DFT (r2SCAN) gives NiAs-type BaO (biaxially strained by -2% in the (10-10) plane) an E(ε) − E(0) of 7.497 meV per atom and a mean in-plane normal stress in the tension-positive convention of -2.777 GPa. DFT (LDA) predicts that SrCaTe2 (P4/mmm) has a calculated energy band gap of 1.36 eV. CAM-B3LYP+SOC predicts that Lu2YF3Br6 (#12) (uniaxial strain ∥ [001]: +1%) has a calculated energy band gap of 7.71 eV. HISS predicts that TiZrGeSi3 (#5) has an atomic volume of 15.4 Å³ per atom. HISS gives ZnRu2W (#225) (under 10 GPa pressure) (remark: without LO-TO splitting) a highest-frequency Γ mode without LO–TO splitting of 287 1/cm. Experimentally, unstrained WO3 (P21/c) has a smallest direct gap of 3.5 eV (direct optical gap, photoelectrochemical). DSH gives WO3 (#60) (uniaxial strain ∥ [100]: +1%) a calculated minimum direct band gap of 3.649 eV. DFT-PBEsol gives Nb2YCs3O8 (#164) a ⟨ε_∞⟩ of 3.431, a mean long-wavelength refractive index of 1.852 and a birefringence Δn (n_e − n_o) of -0.007. SevenNet-0 (machine-learned potential) gives SrSiNb2O8 (#12) an atomic volume of 15.2 Å³ per atom. SevenNet-l3i5 (machine-learned potential) predicts that Cs3SO4F (#215) has a Hill shear modulus of 11.50 GPa, a polycrystalline Young's modulus (Hill) of 29.69 GPa, a second-order elastic constant C11 of 37.91 GPa, a second-order elastic constant C12 of 16.54 GPa, a second-order elastic constant C44 of 12.07 GPa and a ν (Hill average) of 0.291. DFT-PBEsol predicts that Ge5SSe2Te2 (Cm) has an atomic volume of 23.1 Å³ per atom. SevenNet-0 (machine-learned potential) gives K2Au2Se3S (Amm2) a shear sound speed (polycrystalline) of 1.031 km/s and a Debye characteristic temperature from elastic data of 113.0 K. MACE-MPA-0 (machine-learned potential) gives InPtAl5 (P4/mmm) a lowest ω_opt(Γ) (< 0 if imaginary) of 56.23 1/cm. hybrid DFT (HSE06) gives Sc6Sn2N (P-3m1) a DOS near E_F (about ±0.2 eV) of 0.957 states/eV per atom. DFT-PBEsol gives WMoRh2 (Pmmm) (remark: doubtful) an average electron speed at the Fermi level of 5.936 10⁵ m/s. In the lab, BeF2 (amorphous) shows a formation enthalpy of -244.3 kcal/mol (298 K, glassy). hybrid DFT (HSE06) predicts that BeF2 (#122) has a formation enthalpy of -3.42 eV/atom. hybrid DFT (HSE06) predicts that GaAg2BTe3Se (#1) has a calculated energy band gap of 1.64 eV. DFT (r2SCAN) predicts that Al2La3 (#71) has an atomic volume of 29.2 Å³ per atom. SevenNet-l3i5 (machine-learned potential) gives Al3AgCu2S6 (#5) an atomic volume of 19.6 Å³ per atom. DFT-PBEsol predicts that ordered In0.25Ga0.75N (#25) (under 4 GPa pressure) has an atomic volume of 12.0 Å³ per atom. DFT-PBEsol gives chalcopyrite CuBSe2 an atomic volume of 16.5 Å³ per atom. SCAN predicts that Zn2PdBa (#166) (remark: doubtful: it includes the strain energy of another functional's geometry) has a formation enthalpy of -0.47 eV/atom. DFT (r2SCAN) gives ScZrSi2P2 (P4mm) (remark: without LO-TO splitting) a highest-frequency Γ mode without LO–TO splitting of 334 1/cm. DFT-PBEsol predicts that YRa2PO6 (#225) (remark: without LO-TO splitting) has a highest-frequency Γ mode without LO–TO splitting of 710 1/cm. AFQMC predicts that AlSiP (Cm) has a cohesive energy of the solid of 4.417 eV/atom.